Formula & Space group & System & Functional & Result \\
\hline
GaN (gallium(III) nitride) & - & complex formed by the fluorine interstitial and calcium on the gallium site, charge -1, C1 symmetry, local vibrational mode: the 6th highest of 9, in a phonon gap & DFT-r2SCAN & fraction of the mode's kinetic energy on one N atom 2.27 Å from the defect F atom 0.62; mode kinetic energy fraction on the defect F 0.16; fractional contribution to the mode kinetic energy from a Ca neighbour 2.18 Å away from the F of the defect 0.06; fraction of the mode's kinetic energy on one N atom 2.36 Å from the defect F atom 0.03 \\
monoclinic hafnium dioxide & P2$_{1}$/c, #14 & complex formed by tungsten on the hafnium site and silicon on the hafnium site, charge +1, C1 symmetry, local vibrational mode: the 2nd highest of 2, mainly a stretch of O-Si & DFT-r2SCAN & fraction of the mode's kinetic energy on one O atom 1.66 Å from the defect Si atom 0.59; mode kinetic energy fraction on the defect Si 0.24; fraction of the mode's kinetic energy on one O atom 1.71 Å from the defect Si atom 0.05 \\